Zr3O3N2 [P-1, no. 2] (temperature: 1200) was studied in PET-MAD, where its spread in axial thermal expansivity (largest minus smallest) from 300 to 1200 K, by molecular dynamics with a foundation-model potential equals 5.5 ppm/°C.